{"compound": "tetragonal Nb4MoMn", "space_group": "P4/mmm", "method": "r2SCAN", "colour CIELAB (L*)": 83, "colour CIELAB (a*)": 0.00, "colour CIELAB (b*)": 2, "colour CIELAB (C*)": 2}
{"compound": "tetragonal TiNiPt2", "space_group": "I4/mmm", "method": "r2SCAN", "colour CIELAB (L*)": 82, "colour CIELAB (a*)": 0.00, "colour CIELAB (b*)": -7, "colour CIELAB (C*)": 7}